orthorhombic Ni2 Pt2 Rh1 W1 (space group Pmc21) was studied in r2SCAN, where its atomic volume equals 13.6 Å³ per atom. orthorhombic Cu2 I4 Na1 Rb1 (space group I222) was studied in r²SCAN+rVV10, where its atomic volume equals 36.6 Å³ per atom. Within r2SCAN, hexagonal Ag1 Al3 Ca2 (space group P63/mmc) is found to have an atomic volume of 21.0 Å³ per atom. Y2AlSn (space group P21/m) was studied in r2SCAN, where its atomic volume equals 26.4 Å³ per atom. Within r²SCAN+rVV10, cubic Pa1 Rb1 S3 (space group Pm-3m) is found to have an atomic volume of 28.7 Å³ per atom. triclinic Ge13 P1 Si17 Zn1 (space group P1) was studied in r2SCAN, where its atomic volume equals 21.1 Å³ per atom. Within r2SCAN, cubic Ag1 Gd1 Mg2 (space group Fm-3m) is found to have an atomic volume of 22.0 Å³ per atom. Within r2SCAN, YTaSi (space group I4/mmm) is found to have an atomic volume of 20.7 Å³ per atom. Cs3KAg2Sb2 (space group Pm) was studied in r²SCAN+rVV10, where its atomic volume equals 39.1 Å³ per atom. Within r2SCAN, Y3Sc4Ga4 (space group Immm) is found to have an atomic volume of 23.4 Å³ per atom. monoclinic Ca1 Fe1 La1 O6 Ta1 (space group Pc) was studied in r²SCAN+U, where its atomic volume equals 12.6 Å³ per atom. rhombohedral Ce3 Se8 Tl3 Zr1 (space group R-3m) was studied in r²SCAN+rVV10, where its atomic volume equals 31.7 Å³ per atom.